Simulation summary

molecule of H2 occupying an interstice of an amorphous InGaZnO4 network quenched at 270 kelvin per picosecond, vs. gas-phase H2, Fermi level set to the CB edge
functional: HISS
remark: a learned potential made the glass; not checked against measurements
standard deviation over sites beside voids of the formation energy (charge 0, where H2 stays whole): 0.10 eV